| compound | system | theory | remark | result |
|---|---|---|---|---|
| an O vacancy near the interface of amorphous SiO2 on amorphous InGaZnO4 | 2.2 Å into the amorphous InGaZnO4 from interface 2 | TASK | one site in one model; the glass itself may hold the carrier; the defect moves or rebonds away from this site; an unsure charge correction; a lower structure may be missing; the same calculation in HSE06 missed its lab check | transition level above valence band of amorphous InGaZnO4 (+2/0) 2.05 eV |
| nitrogen on the oxygen site with added fluorine near the interface of a-Al$_{2}$O$_{3}$ on a-InGaZnO$_{4}$ | a-InGaZnO$_{4}$ side of interface 1, d = 0.2 Å | HSE06 | one site in one model; a metastable level; the glass itself may hold the carrier; includes a wider rearrangement of the stack; its depth differs with its charge; this method missed its lab check | transition level above valence band of amorphous InGaZnO4 (+3/+2) 2.28 eV |
| vacant O site near the boundary between non-crystalline HfO$_{2}$ and non-crystalline InGaZnO$_{4}$ | 6.3 Å deep in the a-InGaZnO$_{4}$ layer measured from interface 1, bonded to 2 Ga and 1 In | TASK | one site in one model; a metastable level in HSE06; the glass itself may hold the carrier; a nearby site is lower; a lower state of another sort isn't counted; not converged with the cell's size; a lower structure may be missing; the same calculation in HSE06 missed its lab check | transition level above valence band of amorphous InGaZnO4 (+2/+1) 2.23 eV |